Mn6MoTi5, film with its surfaces parallel to the (001) planes, ~12 Å thick ({110} of the parent cubic lattice), outermost Ti replaced by Hf by AM05 -> magnetic moment per atom 0.35 μB/atom
Au2LaCa2, film with its surfaces parallel to the (101) planes, about 8 Å thick, orientation given in the ordered crystal's axes, with strontium in place of the outermost calcium by DFT (PBEsol) -> mean NN distance 2.937 angstrom, distance between the outermost atomic planes 7.149 angstrom, nearest-neighbor distance between a substituted site and the rest of the film 3.174 angstrom
SnMnSr [P4/nmm, No. 129], neutral strontium-site vacancy, 24 atoms per supercell, pure elements as reference by SevenNet-l3i5 (machine-learned potential) -> ΔEf 1.69 eV
BaBS3 [P1, No. 1], neutral boron-site vacancy (site 2 of 2), 30-atom simulation cell by DFT (LDA) -> net spin magnetization integrated over the cell 1 Bohr magnetons, largest atomic spin magnetic moment 0.347 Bohr magnetons
MoZrHfN3 [P-6m2, No. 187], neutral nitrogen-site vacancy (next to 3 Hf and 3 Zr), 48-atom simulation cell by DFT (PBEsol) -> average DOS within approximately ±0.4 eV of the Fermi level 0.528 states/eV per atom
HfO2 [Pmn21, No. 31], (100) surface, slab thickness = 8.5 Å by hybrid DFT (HSE06) -> VBM depth below vacuum 6.16 eV
Pt3SSe2Te3 [Cm, No. 8] by hybrid DFT (HSE06) (remark: doubtful: it includes the strain energy of another functional's geometry) -> ΔHf -0.44 eV per atom
Cu5Co2 [I4/mmm, No. 139], (110) surface, slab thickness = 8.8 Å by vdW-DF-cx (remark: doubtful: it includes the strain energy of another functional's geometry) -> specific surface energy 2.50 J m-2
Cd2OS [P3m1], neutral Cd vacancy (next to 1 O), 36-atom cell by r²SCAN+D4 (remark: doubtful) -> net spin magnetization integrated over the cell 0.500 Bohr magnetons, largest atomic spin magnetic moment 0.123 Bohr magnetons
Co4BC [Fdd2, No. 43] by HISS (remark: doubtful: the cell and its end members may not have kept one structure) -> E_mix (ref. Co2C and Co2B, both Pnnm) 240.2 meV atom⁻¹
Mo3Ti [Cmmm, No. 65], (010) surface, slab thickness = 9.0 Å by HSEsol (remark: doubtful: it includes the strain energy of another functional's geometry) -> specific surface energy 3.08 J m-2
PdK2S2 [Cmc21, No. 36], (010) surface, slab thickness = 5.7 Å by hybrid DFT (HSE06) -> VBM depth below vacuum 3.36 eV